crystal & symmetry & system & method & remark & result \\
\hline
Mo2C & Pbcn & B migration by the interstitial mechanism, in the fastest direction, along [001], under 1 bar each of B2H6 and H2, as if the solution stayed dilute and no compound formed & r2SCAN+rVV10 + harmonic transition-state theory on rescaled r2SCAN geometries and vibrations & not checked against measurements; one saddle of the network is mostly a move of host atoms, with an assumed prefactor; beyond the dilute limit, so only a formal value & log10 of the permeability in atoms/(m s) (400 °C) 7.0; log10 of the permeability in atoms/(m s) (800 °C) 14.8 \\
orthorhombic TiSi$_2$ & Cmcm & diffusion of interstitial carbon, in the fastest direction, along [001], under 1 bar each of CH4 and H2, as if the solution stayed dilute and no compound formed & RPBE + harmonic transition-state theory on rescaled r2SCAN geometries and vibrations & not checked against measurements & log10 of the permeability in atoms/(m s) (100 °C) -39.0; log10 of the permeability in atoms/(m s) (400 °C) -9.2; log10 of the permeability in atoms/(m s) (800 °C) 4.8 \\